DFT results

At the r2SCAN+rVV10 level, tetragonal PtSnI6 (P4_2/mcm, tetragonal) shows a net magnetic moment μ of 0.00 Bohr magnetons per atom.
According to r2SCAN meta-GGA, trigonal Ti5S8 (P-3m1, trigonal) has a net magnetic moment μ of 0.11 Bohr magnetons per atom.
At the r2SCAN+U level, Cu2NiTiO4 (P2/m) shows a net magnetic moment μ of 0.00 Bohr magnetons per atom.
At the r2SCAN meta-GGA level, ZnGa2SnAs4 (I-42m) shows a net magnetic moment μ of 0.00 Bohr magnetons per atom.
At the GGA-PBE level, orthorhombic WOs (Pnma, orthorhombic) shows a net magnetic moment μ of 0.00 Bohr magnetons per atom.
According to GGA-PBE, tetragonal Rb2LiCuTe2 (P-4m2, tetragonal) has a net magnetic moment μ of 0.00 Bohr magnetons per atom.
At the r2SCAN+rVV10 level, monoclinic Fe(OH)Cl (Pc, monoclinic) shows a net magnetic moment μ of 0.00 Bohr magnetons per atom.
According to r2SCAN meta-GGA, cubic CaIrP (P2_13, cubic) has a net magnetic moment μ of 0.00 Bohr magnetons per atom.
According to r2SCAN meta-GGA, cubic Ru3Ge3As4 (Im-3m, cubic) has a net magnetic moment μ of 0.00 Bohr magnetons per atom.
At the GGA-PBE level, Fe2Ga9 (I4/mmm) shows a net magnetic moment μ of 0.00 Bohr magnetons per atom.
At the r2SCAN+rVV10 level, orthorhombic TlAgSe (Pnma, orthorhombic) shows a net magnetic moment μ of 0.00 Bohr magnetons per atom.
According to r2SCAN meta-GGA, monoclinic Tl2Fe4O7 (Cm, monoclinic) has a net magnetic moment μ of 0.00 Bohr magnetons per atom.
According to r2SCAN+U+rVV10, triclinic FeGaCl3 (P-1, triclinic) has a net magnetic moment μ of 0.00 Bohr magnetons per atom.
At the r2SCAN meta-GGA level, KMoF4 (Fdd2) shows a net magnetic moment μ of 0.00 Bohr magnetons per atom.
At the r2SCAN meta-GGA level, orthorhombic AuRh(CN)2 (Cmmm, orthorhombic) (remark: the magnetic order is undecided) shows a net magnetic moment μ of 0.00 Bohr magnetons per atom.
According to r2SCAN meta-GGA, LiCoF4 (Cc) has a net magnetic moment μ of 0.00 Bohr magnetons per atom.
At the r2SCAN meta-GGA level, TiFeRuGe (F-43m) shows a net magnetic moment μ of 0.00 Bohr magnetons per atom.
At the r2SCANh level, cesium silver bismuth chloride double perovskite (Fm-3m, cubic) shows a net magnetic moment μ of 0.00 Bohr magnetons per atom.
According to HSE06 hybrid DFT, tetragonal LiYS2 (P4/mmm, tetragonal) has a net magnetic moment μ of 0.00 Bohr magnetons per atom.
At the r2SCAN+rVV10 level, cubic SrNi6C2 (Fd-3m, cubic) shows a net magnetic moment μ of 0.00 Bohr magnetons per atom.
At the r2SCAN+U level, monoclinic FeHPO4 (P2_1, monoclinic) shows a net magnetic moment μ of 0.00 Bohr magnetons per atom.
At the r2SCAN meta-GGA level, tetragonal Ba2TaMoO6 (P4_2/mmc, tetragonal) shows a net magnetic moment μ of 0.00 Bohr magnetons per atom.
According to r2SCAN+D4, rhombohedral LaAlGeI2 (R3m, rhombohedral) has a net magnetic moment μ of 0.00 Bohr magnetons per atom.
At the GGA-PBE level, cubic LaYFe4 (F-43m, cubic) shows a net magnetic moment μ of 1.28 Bohr magnetons per atom.
According to HSE06 hybrid DFT, BaF2 (P63/mmc) has a net magnetic moment μ of 0.00 Bohr magnetons per atom.
According to HSE06 hybrid DFT, monoclinic LaLuO2F2 (P2/c, monoclinic) has a net magnetic moment μ of 0.00 Bohr magnetons per atom.
According to r2SCAN+rVV10, monoclinic LiCd2FeTe4 (Pm, monoclinic) has a net magnetic moment μ of 0.00 Bohr magnetons per atom.
At the GGA-PBE level, orthorhombic ZrIrGa (Pnma, orthorhombic) shows a net magnetic moment μ of 0.00 Bohr magnetons per atom.
At the HSE06 hybrid DFT level, cubic iron(III) fluoride (Pm-3m, cubic) shows a net magnetic moment μ of 0.00 Bohr magnetons per atom.
According to r2SCAN meta-GGA, rhombohedral U5C2S2 (R-3m, rhombohedral) (remark: the magnetic order is undecided) has a net magnetic moment μ of 0.00 Bohr magnetons per atom.
According to r2SCAN+U, orthorhombic Li5V2Si2O10 (Pmm2, orthorhombic) has a net magnetic moment μ of 0.00 Bohr magnetons per atom.
According to HSE06 hybrid DFT, triclinic KHAs2O6 (P1, triclinic) has a net magnetic moment μ of 0.00 Bohr magnetons per atom.